Formula, Space group, Theory, Result
ordered Ca2Mg0.5Cd0.5Pd2, C2/m, SOGGA, DOS within ~0.4 eV of EF 0.427 states/eV per atom
In2ZnY, P4/mmm, PBEsol, bulk elastic modulus 69 GPa
Ba2Sr2P2O, I4/mmm, MACE-MPA-0 (machine-learned potential), atomic volume 29 Å3/atom
InBa3N3, P6_3/m, PET-OMat-S+D3(BJ) (machine-learned potential), arithmetic mean of the Voigt and Reuss shear moduli 29.21 GPa; aggregate Young's modulus Y (VRH) 73.98 GPa; elastic stiffness constant C11 95.28 GPa; elastic stiffness constant C12 32.97 GPa; elastic stiffness constant C13 32.13 GPa; elastic stiffness constant C33 90.04 GPa